Computed values

According to PET-MAD-S 1.6 (machine-learned potential), ordered Nb2WSi1.5Ge0.5 (Cm) has a formation energy from the elements of -0.46 eV/atom. According to HSE06, TlInF6 (R-3) (at the lattice parameters of TlGaF6) has an electron effective mass m* of 0.52 m0. According to LAK, Co4AuGa5 (P4/mmm) (remark: doubtful: it includes the strain energy of another functional's geometry) has a formation energy from the elements of -0.01 eV/atom. According to HSE06, Ba3Sr2CdO6 (C2) has a calculated bandgap of 3.80 eV. At the PBEsol+DMFT level, Hf4MoCN4 (I4mm) shows a largest screened d-shell local moment in the paramagnetic phase of 0.369 Bohr magnetons, a max. d-shell μ_inst of 1.665 Bohr magnetons and a quasiparticle mass enhancement of 1.198. According to PBEsol+U, ScCr2AlO6 (R3) has a highest spin moment of any atom of 2.913 Bohr magnetons. According to HSE06, Sn2Ge2SeSTe2 (Pm) (at 3 GPa) has a calculated bandgap of 0.31 eV. At the MS1 level, In3Al2P5 (R-3m) shows a formation energy from the elements of -0.08 eV/atom.